Computed values

When In5AlP3Sb3 in P3m1 is calculated with PBEsol, the atomic volume is 29 Å³ per atom.

When AuCuBrI in P3m1 is calculated with r2SCAN, the atomic volume is 28 Å³ per atom.

When Cu4Ga2N in I4_1/amd is calculated with r2SCAN, the atomic volume is 13 Å³ per atom.

When LiNiC2O6 in R-3 is calculated with r2SCAN, the atomic volume is 9 Å³ per atom.

We ran r2SCAN on Hf3NbRh12 in Im-3m and found that its atomic volume is 15 Å³ per atom.

We ran PBEsol on AuCo2Sn2 in Pmma and found that its atomic volume is 16 Å³ per atom.

When Pd3Cu7 in C2/m (uniaxial [001] strain of -2.4%) is calculated with MEAM (force field), the atomic volume is 12 Å³ per atom.

We ran PET-MAD-S 1.6 (machine-learned potential) on SrAuAs in P-6m2 (at 2 GPa) and found that its atomic volume is 24 Å³ per atom.

When K3NaAu2As2 in Pm (at 2 gigapascals) is calculated with r2SCAN, the atomic volume is 26 Å³ per atom.

We ran r2SCAN+D3(BJ) on CdI2-type HfSe2 and found that its atomic volume is 25 Å³ per atom.

We ran r2SCAN on HfWCN in P3m1 and found that its atomic volume is 11 Å³ per atom.

We ran PBEsol on Zr2Mo2CrC5 in R3m (+1% uniaxial strain along [0001]) and found that its atomic volume is 11 Å³ per atom.

When AlGaS2Te in Pmm2 is calculated with PBEsol, the atomic volume is 25 Å³ per atom.

When Hf2ZrVN4 in Pmmm is calculated with HSE06, the atomic volume is 11 Å³ per atom.

When Fe3GaCd2 in P4/mmm is calculated with r2SCAN, the atomic volume is 15 Å³ per atom.

When CsLiTeSe in P3m1 is calculated with MS1, the atomic volume is 38 Å³ per atom.

When Mg2Ge in P-62m is calculated with LAK, the atomic volume is 20 Å³ per atom.

We ran r2SCAN on Mg4HgS5 in R-3m and found that its atomic volume is 18 Å³ per atom.

We ran HSE06 on NbCoCu4 in F-43m and found that its atomic volume is 12 Å³ per atom.

We ran TPSS on LaYSn2Sb2O12 in P31m and found that its atomic volume is 14 Å³ per atom.

We ran PET-OMat-S (machine-learned potential) on Co3PtCu4 in P2/m (+1.6% biaxial strain in the (001) plane) and found that its atomic volume is 12 Å³ per atom.

When Ge3S4Te2 in P3m1 (+1% biaxial strain in the (0001) plane) is calculated with r2SCAN+D3(BJ) (remark: doubtful), the atomic volume is 22 Å³ per atom.

When CrMn3S6 in R-3 is calculated with MACE-MPA-0 (machine-learned potential), the atomic volume is 17 Å³ per atom.

When NbAlCo in P6_3/mmc is calculated with SevenNet-l3i5 (machine-learned potential), the atomic volume is 15 Å³ per atom.

When CsRbNbCl4Br2 in I-4m2 (+3% uniaxial strain along [001]) is calculated with PBEsol, the atomic volume is 30 Å³ per atom.

We ran vdW-DF on Bi2S2Se in R3m and found that its atomic volume is 30 Å³ per atom.

We ran AM05 on CsCd4Bi3 in P4/mmm (uniaxial [110] strain of +1.2%) and found that its atomic volume is 33 Å³ per atom.

We ran SevenNet-0 (machine-learned potential) on In2AlF6 in C2/m and found that its atomic volume is 16 Å³ per atom.

When FeCoPd6 in P4/mmm (biaxially strained by -0.75% in the (001) plane) is calculated with EAM (force field), the atomic volume is 14 Å³ per atom.

We ran r2SCAN on Fe3Pt2Pd in P4/mmm (FM configuration) and found that its atomic volume is 14 Å³ per atom.

When ZrPdAuIn in F-43m (biaxially strained by +1% in the (111) plane) is calculated with r2SCAN, the atomic volume is 19 Å³ per atom.

We ran MACE-MPA-0 (machine-learned potential) on DyAgCu3Au in R3m and found that its atomic volume is 16 Å³ per atom.